Crystal & Space group & System & Theory & Remark & Result \\
\hline
Mo(NH$_2$)Br* → Mo(HBr)(NH)* on the Mo/N-terminated β-Mo$_2$N(001) surface & - & - & harmonic transition-state theory on optB88-vdW//rev-vdW-DF2 & the same calculation in rev-vdW-DF2 missed its lab check on barriers; only an estimate, as no saddle converged & log10 of the reverse rate constant in s⁻¹ at 300 °C 12.2 \\
the gas-phase reaction InCl3(OMe2) → InCl3 + Me2O & - & - & PBE0-D3(BJ) & - & In-L bond length in the reactant (L = leaving ligand, bound through O) 2.258 Å; total WMBO to the leaving ligand 0.29; relaxed force constant of the cleaved bond, before cleavage 84 N/m; q$_{Bader}$(LG), reactant (LG = leaving group) 0.07 e; D$_e$ (frozen fragment geometries) 113 kJ/mol \\
CH4 adsorbed on Cu(111) & - & - & optB88-vdW//rev-vdW-DF2 & the same calculation in rev-vdW-DF2 missed its lab check on binding energies & Gibbs free energy change on adsorption (harmonic) at 200 °C and 10 Pa 0.64 eV; Gibbs free energy change on adsorption (harmonic) at 300 °C and 10 Pa 0.79 eV; Gibbs free energy change on adsorption (harmonic) at 400 °C and 10 Pa 0.94 eV \\
clean Ta(110) surface & - & C atom (in C8H10O2Ru; bonded to 2 H, C and Ru; one of 2 alike) of the adsorbed product of the step Ru(dmbd)(CO)3 → Ru(dmbd)(CO)2* + CO* (dmbd = 2,3-dimethylbutadiene), areal coverage of 0.81 per square nanometer & r2SCAN on r2SCAN+rVV10 geometries & the product may have lower forms & atoms-in-molecules (AIM) charge on C in the ground state -0.14 e; Q$_{Bader}$ of C (final state, incl. core-hole charge) -1.23 e; number of electrons gained by the adsorbate on core-hole formation from Bader analysis, which overestimates the charge transfer 0.77; range (max − min) of C 1s shifts over like atoms in the initial-state approximation 0.19 eV \\
alpha-quartz silicon dioxide & - & $\mathrm{P_{Si}}$ center, charge 0, spin 1/2, about C2 symmetry, nucleus: O with 1 P at 1.59 Å and 1 Si at 1.63 Å, 1.59 Å from the atom with the most spin, mean of 2 alike & r2SCAN on HSE06 geometries & this charge is never the stable one & ¹⁷O NQCC -7.53 MHz; integrated spin magnetization in the atom's Voronoi volume 0.025 electrons \\
inverse spinel zinc orthostannate & P4$_1$22, No. 91 & $\mathrm{Au_{Zn}}$ center, 4c site, 4-fold coordinated by oxygen, average site–O distance 1.99 Å & r2SCAN with HSE06 band edges & this method missed its lab check on levels & ZPL position for electron capture by a center of charge +1 2.12 eV; relaxation energy for electron capture in charge state +1 0.79 eV; mean phonon energy ħω for electron capture at q = +1 53 meV; classical nonradiative multiphonon (NMP) barrier for electron capture in charge state +1 0.56 eV; emission bandwidth at room temperature for electron capture by a center of charge +1 0.55 eV \\
(001)-oriented polar orthorhombic ZrO$_2$ film (space group Pca2_1) between two short-circuited WSi$_2$(110) electrodes & - & 8 cation planes thick, tetragonal WSi2 strained to fit the film, abrupt single-domain model, polarization counted from cubic fluorite & TASK on r2SCAN+rVV10 geometries & not checked against measurements; the electrode is strained by up to 7.2% & internal electric field along the film normal (positive along the polarization) 4.5 MV/cm \\
Si(100)-(2×1), with one H on each dimer atom & - & Al atom (in C5H13AlO; bonded to O and 2 C, and to Si of the surface) of reacted AlMe2(OiPr) (inserted into a surface Si-Si bond), coverage 0.85 per nm² & r2SCAN+rVV10 & other products may be lower & d_Al-O 1.92 Å; d_Al-C 1.97 Å; Al–Si bond length to the surface 2.50 Å; vertical distance above the highest heavy atom of the adsorbate-free surface 2.2 Å \\
ferroelectric orthorhombic hafnia & - & $\mathrm{B_{O}}$ center, Wyckoff 4a site, coordinated by 3 Hf and 1 O, mean neighbour distance 2.21 Å & HSE06 & - & B–O nearest-neighbour bond length for charge +5 1.44 Å; off-centre displacement of the B atom at charge +5 1.65 Å; B–O nearest-neighbour bond length for charge +3 1.50 Å; off-centre displacement of the B atom at charge +3 1.28 Å; B–O nearest-neighbour bond length for charge +2 1.47 Å; off-centre displacement of the B atom at charge +2 1.32 Å \\
surface reaction RuH$_2$(ads) + H(ads) → RuH(ads) + H$_2$(ads) on Ru(0001) & - & - & harmonic transition-state theory on rev-vdW-DF2 & this method missed its lab check on barriers & log10 of the forward rate constant in site⁻¹ s⁻¹ at 200 °C and unit coverages 3.7; log10 of the forward rate constant in site⁻¹ s⁻¹ at 300 °C and unit coverages 5.6; log10 of the forward rate constant in site⁻¹ s⁻¹ at 400 °C and unit coverages 7.0; log10 of the backward rate constant in site⁻¹ s⁻¹ at 300 °C and unit coverages 10.2 \\
molybdenum (Mo) & Im$\bar{3}$m, No. 229 & Mg_Mo at the unstable stacking fault along the 1/2[1$\bar{1}$1] slip path on (110) & RPBE on r2SCAN geometries & not checked against measurements & E$_{seg}$ at the site nearest the fault plane, negative for binding -0.344 eV \\
amorphous InGaZnO4 & - & Zn atom (bonded to 4 O; 3.93 Å from the defect) at an O vacancy (charge 0; the missing O was bonded to 1 In and 3 Zn; nearest metals In at 1.5 Å, Zn at 2.0 Å, Zn at 2.1 Å, Zn at 2.2 Å and Ga at 3.9 Å) & r2SCAN & such values missed their lab check; a learned potential made the glass & ⁶⁷Zn C_Q 14.9 MHz; EFG asymmetry parameter η 0.75 \\
single Cr atom on freestanding 1T-TiS$_2$ monolayer with one S vacancy in the top S layer & - & at the site where it settles coming from above, 47 atoms per repeat unit of the sheet & r2SCAN+rVV10 & - & Φ (atom side) 5.26 eV \\
[Cu(C$_2$H$_4$NO$_2$)(OH)]⁻ in aqueous solution & - & linear, singlet, ligand bound by 1 amine N; ligand, in any protonation state: glycinate & B3LYP-D4/C-PCM with no outer waters & - & Cu–N(amine) bond length 1.943 Å; Cu–OH distance 1.859 Å \\
Al$_2$O$_3$ on InGaZnO$_4$ (both amorphous) & - & Al atom (bonded to 4 O at 1.77 to 1.96 Å and 1 F at 1.78 Å; bonded to the added F; 3.3 Å into the amorphous Al2O3 from the interface) at an O vacancy with added 2 F (charge 0; 5.6 Å into the amorphous Al2O3 from the interface) in a stack & HSE06 & one small model of the interface & IAO-derived net atomic charge q(Al) in the ground state 1.35 e \\
P solute at the Σ9 (221)[1$\bar{1}$0] STGB in fcc Ir & - & solute in interstitial positions, 2.25 per nm² of boundary area & r2SCAN & - & min. P-Ir interatomic distance, d$_{min}$ 2.22 Å; q$_{Bader}$(P solute) 0.30 e; solute-induced expansion normal to the boundary (relative to the clean boundary) 0.21 Å \\
rutile stannic oxide & P4$_2$/mnm, No. 136 & $\mathrm{Au_{Sn}}$ center, charge state +1, free-carrier scattering neglected, defect concentration 1 × 10²⁰ cm⁻³, T = 300 K, RTA & HSE06 (partly with r2SCAN force constants) + T-matrix and Boltzmann transport & the same calculation in r2SCAN missed its lab check on dopants that give free carriers; the defect's scattering is probably a little low & frequency below which phonons carry 50% of the heat 2.8 THz; phonon mean free path at 50% cumulative thermal conductivity 82 nm \\
surface reaction SiClOCH(CH$_3$)$_2$_ads → CH$_3$CH(CH$_3$)O_ads + SiCl_ads on C54 TiSi$_2$(111), Si termination & - & - & r2SCAN+rVV10//rev-vdW-DF2 & not checked against measurements & reaction energy with each species adsorbed separately 0.28 eV \\
gaseous TiHF & - & name: fluorohydridotitanium & ωB97M-V//ωB97X-D3(BJ) & not checked against measurements; spin-contaminated & vertical EA 0.64 eV \\
w-Al$_{0.83}$Sc$_{0.17}$N:In with In at 16.7% of cation sites & - & zero stress, single Al$_{32}$Sc$_8$In$_8$N$_{48}$ SQS, homogeneous polarization switching via the nonpolar h-BN-like phase & r2SCAN+rVV10 & - & mean anion displacement between the two polarization states, relative to the cations 1.188 Å; mean effective charge of an anion over its switching displacement -2.97 e \\
the gas-phase dissociation SeH(tBu) → SeH + tBu & - & - & B2GP-PLYP-D3(BJ)//ωB97X-D3(BJ) & not checked against measurements & bond dissociation energy D_0 2.49 eV \\
In-Ga-Zn oxide (amorphous, 2:1:1 metal atomic ratio) & - & O atom (bonded to 2 In and 2 Zn; 3.47 Å from the defect) at an O vacancy holding one H (charge +1; as H on metal; the missing O was bonded to 2 Ga and 1 Zn; nearest metals Ga at 1.9 Å, Zn at 1.9 Å, Ga at 2.4 Å, Ga at 2.4 Å and Ga at 3.4 Å) & r2SCAN & not checked against measurements; a learned potential made the glass; without the cell's charged background, about 0.2 eV higher per unit of positive charge; with the core hole its sign may differ & initial-state O 1s core-level binding energy shift relative to the O average in the defect-free film 0.28 eV; initial-state chemical shift of the O 1s XPS binding energy from the same atom's defect-free value 0.06 eV \\
the gas-phase ion-pair formation e⁻ + SiCl2(OiPr) → SiCl2⁻ + OiPr⁺ (rearranged) + e⁻ & - & - & PBE0-D3(BJ)//ωB97X-D3(BJ) & not checked against measurements & thermochemical reaction threshold ΔE(0 K) 7.46 eV \\
gas-phase dissociative electron attachment e⁻ + SnMeCl2 → SnCl2⁻ + CH3 & - & - & r2SCAN-D4//ωB97X-D3(BJ) & not checked against measurements & thermochemical reaction threshold ΔE(0 K) -0.74 eV \\
single C-for-Si substitution 3.0 Å under the mixed Co–Si termination of CoSi(100) & - & optimized geometry has C off its nominal site & r2SCAN+rVV10 on rescaled rev-vdW-DF2 geometries & the same calculation in rev-vdW-DF2 missed its lab check on pure metals; the slab may have a lower magnetic state; the clean slab may be magnetic & substitutional defect formation energy (μ_C from gaseous CH$_4$ minus 2 H$_2$, μ_Si from bulk solid Si) 5.13 eV \\
a 6-atom Mo cluster on β-Si3N4(10-10) with 4.5 NH2 and 4.5 NH per nm² & - & unreacted with the surface & r2SCAN+rVV10 & this method missed its lab check; may include a change of the surface itself; a lower flat form between the capping groups may have been missed & energy of the heaped or upright form less the flat-lying form -3.25 eV \\
gas-phase reaction SiCl2(OMe2) → SiCl2 + Me2O & - & - & a collision-limit estimate on ωB97M(2)//PBE0-D3(BJ) & not checked against measurements & upper-bound log10 k(p→∞) at 200 °C, with k in s⁻¹ 10.5; upper-bound log10 k(p→∞) at 300 °C, with k in s⁻¹ 11.7; upper-bound log10 k(p→∞) at 400 °C, with k in s⁻¹ 12.6 \\
In-Ga-Zn oxide (amorphous, 1:1:2 metal atomic ratio) & - & O atom (bonded to 1 In, 1 Ga and 1 Zn; 2.68 Å from the defect) at an O vacancy holding one H (charge -1; as H on metal; the missing O was bonded to 1 Ga and 2 Zn; nearest metals Zn at 1.6 Å, Zn at 1.9 Å, Ga at 2.0 Å, Zn at 2.9 Å and Ga at 3.3 Å) & HSE06 on r2SCAN geometries & such values missed their lab check; a learned potential made the glass; it may ionize in a larger cell; metals trap two of the electrons, and in HSE06 such forms are almost never as stable as charge +1 & ¹⁷O C_Q 5.08 MHz \\
H$_2$(ads) on TiSi(210) (Si-term., b < c < a) & - & - & RPBE//rev-vdW-DF2 & the same calculation in rev-vdW-DF2 missed its lab check & energy of adsorption (negative = exothermic) -0.17 eV \\
1st intermediate of aq. Si-O cleavage by NH$_3$ (Si(OSiH$_3$)$_3$-OH, cluster model for SiO$_2$) & - & 3 further explicit waters, etchant at 1 mol/L, associative path; at this point: adduct & B3LYP-D4/C-PCM & - & silicon–oxygen separation along the bond to the leaving group 1.651 Å; new Si–N bond length 2.007 Å; angle between the newly formed bond and the leaving-group bond 90 ° \\
N(CH$_3$)$_2$ transfer from adsorbed Zn(N(CH$_3$)$_2$) to the W(110) surface leaving a bare Zn adatom & - & - & harmonic transition-state theory on optB88-vdW//rev-vdW-DF2 & the same calculation in rev-vdW-DF2 missed its lab check on barriers & base-10 logarithm of the forward reaction rate constant in s⁻¹ at 200 °C 12.6; base-10 logarithm of the forward reaction rate constant in s⁻¹ at 300 °C 12.7; base-10 logarithm of the forward reaction rate constant in s⁻¹ at 400 °C 12.8; log10 of the backward rate constant in site⁻¹ s⁻¹ at 300 °C and unit coverages 8.5 \\
Sb on the Si site at the Σ11 (113)[1$\bar{1}$0] symmetric tilt grain boundary in fluorite NiSi$_2$ & - & solute coverage of one atom per 0.72 nm² & RPBE & not checked against measurements & free-surface minus interface segregation energy per solute atom (Rice-Wang, negative = embrittling), with the solute at its as-cleaved surface site -0.53 eV \\